| crystal | case | theory | remark | result |
|---|---|---|---|---|
| the gas-phase dissociative electron attachment e⁻ + SiHMe(OEt) → SiH(OEt) + CH3⁻ | - | B2GP-PLYP-D3(BJ)//ωB97X-D3(BJ) | not checked against measurements | reaction threshold energy from thermochemistry at 0 K 2.28 eV |
| amorphous InGaO_x (In/Ga = 2/1) | O atom (bonded to 1 In and 2 Ga; 2.44 Å from the defect) at an O vacancy holding one H (charge +1; as H on metal; the missing O was bonded to 3 In and 1 Ga; nearest metals In at 2.1 Å, Ga at 2.1 Å, In at 2.4 Å, In at 2.6 Å and In at 3.3 Å) | HSE06 on r2SCAN geometries | such values missed their lab check; a learned potential made the glass | C_Q (e²qQ/h) of ¹⁷O 5.30 MHz |
| gaseous MoEt⁻ | quintet, anion of: ethylmolybdenum | r2SCAN-D4//ωB97X-D3(BJ) | - | electronic energy at spin multiplicity 7 referenced to multiplicity 5 0.20 eV |
| fifth intermediate in the aqueous cleavage of the Si-N bond of Si(NHSiH3)2F-NHSiH3 (a cluster model of silicon nitride) by water (helped by H3PO4) | 3 further explicit waters, etchant at 1 mol/L, associative path; at this point: adduct | B3LYP-D4/C-PCM | - | Si–N(leaving group) distance 1.979 angstrom |
| bare MgO(100) surface | Si atom (bonded to 3 C and Cl) of intact adsorbed SiMe3Cl, coverage 0.71 per nm² | HSE06 ΔSCF on r2SCAN+rVV10 geometries | its lab check passed, but had no case like this; at best metastable, as a reacted form is lower | binding energy Eb of the silicon 2p3/2 level with respect to the vacuum level of the surface without adsorbates (calibrated to one measured line) 106.50 eV |
| amorphous InZnO_x (In/Zn = 1/2) | In atom (neighbours O at 2.08, 2.08, 2.15, 2.18 and 2.23 Å; nearest metal Zn at 3.10 Å; 4.15 Å from the defect) at an O vacancy (charge +1; the missing O was bonded to 2 In and 2 Zn; nearest metals In at 1.7 Å, Zn at 2.2 Å, Zn at 2.5 Å, In at 2.6 Å and Zn at 2.9 Å) | r²SCAN | a learned potential made the glass; it may ionize in a larger cell; this form is never the stable one in HSE06 | s-projected atomic spin population (PAW sphere) 0.002 electrons; p-electron spin moment of the atom within its PAW sphere 0.001 electrons; d-orbital spin population in the atom's PAW sphere 0.001 electrons |
| amorphous GaZnO_x (Ga/Zn = 2/1) | O atom (bonded to 2 Ga and 1 Zn at 1.85 to 1.99 Å), defect-free, quenched sample 1 | LAK on r2SCAN geometries | such values missed their lab check; a learned potential made the glass | C_Q (e²qQ/h) of ¹⁷O 4.23 MHz |
| (111) SrTiO3/SrSnO3 perovskite SL | 3 and 1 cation planes in turn, stress-free | HSE06 on r2SCAN+rVV10 geometries | not checked against measurements | energy with respect to 0.75 SrTiO3 + 0.25 SrSnO3 in their perovskite phases 41.8 meV per formula unit |